Simulation summary

* sodium gadolinium selenide (NaGdSe$_{2}$) in R$\bar{3}$m, No. 166, (10$\bar{1}$4) facet, terminated by NaGdSe$_{2}$ over NaGdSe$_{2}$: r2SCAN+rVV10 local magnetic moment of the topmost Gd atoms 6.98 Bohr magnetons
* (010)-oriented mullite-type LaMn$_{2}$O$_{5}$ surface, terminated by 2 O over La: r2SCAN+U local magnetic moment of the topmost Mn atoms 2.38 Bohr magnetons
* Fe8Al in I4/mmm, (101) surface, ending in 3 Fe over Fe2Al: r2SCAN local magnetic moment of the topmost Fe atoms 2.97 Bohr magnetons
* (20$\bar{1}$)-oriented intermetallic La$_{4}$Co$_{2}$Sn$_{5}$ surface in C2/m, No. 12, terminated by a half layer of Sn over La: r2SCAN local magnetic moment of the topmost Co atoms 1.65 Bohr magnetons
* Fe2GeO5 in P-1, (010) surface, ending in Fe2O4 over FeGe2O4: r2SCAN+U local magnetic moment of the topmost Fe atoms 3.77 Bohr magnetons
* (10$\bar{1}$1)-oriented intermetallic Ti$_{5}$Ga$_{3}$ surface in P6$_{3}$/mcm, No. 193, terminated by Ti over Ga: r2SCAN local magnetic moment of the topmost Ti atoms 1.30 Bohr magnetons
* gadolinium scandium oxide (Gd$_{3}$ScO$_{6}$) in R$\bar{3}$, No. 148, (21$\bar{3}$4) facet, terminated by GdO over GdO and O: r2SCAN local magnetic moment of the topmost Gd atoms 6.76 Bohr magnetons
* calcium manganese tantalum oxide (Ca$_{2}$MnTa$_{2}$O$_{8}$) in C2/c, No. 15, (001) facet, terminated by a half layer of O over a half layer of O, a half layer of O and O: r2SCAN+U local magnetic moment of the topmost Mn atoms 4.11 Bohr magnetons